Calculations on Fe at an interstitial site in diamond cubic elemental silicon (charge +1, spin 3/2, about C3v symmetry, nucleus: Si with 4 Si at 2.35 to 2.36 Å, 4.56 Å from the atom with the most spin, mean of 3 alike) with HSE (remark: the isotropic part lacks core polarization) yield an isotropic ²⁹Si hyperfine coupling a of -2.93 MHz and an axial ²⁹Si hyperfine coupling b (A∥ = a + 2b) of -0.40 MHz. With DD-PBE0 on HSE06 geometries, we obtain for Cl on C's site next to interstitial H in 4H-SiC (P63mc) (4H polytype, charge +1, spin 1/2, on the quasi-cubic site of C, about C1 symmetry, nucleus: Si with 4 C at 1.87 to 1.90 Å, 3.31 Å from the atom with the most spin) (remark: the isotropic part lacks core polarization) an isotropic ²⁹Si hyperfine coupling a of -62.4 MHz and an axial ²⁹Si hyperfine coupling b (A∥ = a + 2b) of -2.50 MHz. With r2SCAN on HSE06 geometries, we obtain for a pair made of C on the N site and B on the Si site in β-trisilicon tetranitride (charge +1, spin 1/2, on the N site with 3 Si at a mean 1.73 Å, about C1 symmetry, nucleus: Si with 4 N at 1.70 to 1.90 Å, 2.71 Å from the atom with the most spin) (remark: the isotropic part lacks core polarization) an isotropic ²⁹Si hyperfine coupling a of -11.4 MHz and an axial ²⁹Si hyperfine coupling b (A∥ = a + 2b) of -0.66 MHz. Calculations on H at an interstitial site in zincblende Si0.5Ge0.5 (an ordered alloy, charge 0, spin 1/2, about C3v symmetry, nucleus: Si with 4 Ge at 2.40 to 2.41 Å and 1 H at 2.54 Å, 5.92 Å from the atom with the most spin, mean of 3 alike) with HSE (remark: this charge is never the stable one; probably depends on the cell's size; sensitive to the k-mesh; the isotropic part lacks core polarization) yield an isotropic ²⁹Si hyperfine coupling a of -0.55 MHz and an axial ²⁹Si hyperfine coupling b (A∥ = a + 2b) of -2.49 MHz. Calculations on Ag on the Si site in low quartz (silicon(IV) oxide) (charge 0, spin 1/2, about C2 symmetry, nucleus: Si with 4 O at 1.61 to 1.62 Å, 4.13 Å from the atom with the most spin, mean of 2 alike) with r2SCAN on HSE06 geometries (remark: HSE06, which gave the structure, may spread the hole too far; the isotropic part lacks core polarization) yield an isotropic ²⁹Si hyperfine coupling a of -0.69 MHz and an axial ²⁹Si hyperfine coupling b (A∥ = a + 2b) of -0.34 MHz. With r2SCAN on HSE06 geometries, we obtain for Fe on the Si site in sinoite (disilicon dinitride oxide) (charge -2, spin 2, about C1 symmetry, nucleus: Si with 1 O at 1.65 Å and 3 N at 1.65 to 1.75 Å, 3.06 Å from the atom with the most spin) (remark: the isotropic part lacks core polarization) an isotropic ²⁹Si hyperfine coupling a of -2.84 MHz and an axial ²⁹Si hyperfine coupling b (A∥ = a + 2b) of -0.52 MHz. With DD-PBE0 on HSE06 geometries, we obtain for a pair made of the Si vacancy and the O vacancy in hafnon (hafnium(IV) silicate) (charge -1, spin 1/2, about C1 symmetry, nucleus: Si with 4 O at 1.62 to 1.63 Å, 5.46 Å from the atom with the most spin) (remark: this charge is never the stable one; the isotropic part lacks core polarization) an isotropic ²⁹Si hyperfine coupling a of -0.65 MHz and an axial ²⁹Si hyperfine coupling b (A∥ = a + 2b) of -0.18 MHz.